At the ωB97M-V/C-PCM//B3LYP-D4 level, the aqueous cleavage of the Si-Si bond of Si(OSiH3)(SiH3)(OH)-SiH3 (a cluster model of silicon with oxygen) by water (microsolvated by 3 additional waters, in pure water, associative channel) (remark: this method missed its lab check) shows a Gibbs energy barrier at 25 °C (largest rise from the reactants or any minimum reached first) of 97.6 kJ/mol and a log10 of the Eyring rate per bond in s⁻¹ (25 °C, in pure water) of -4.3.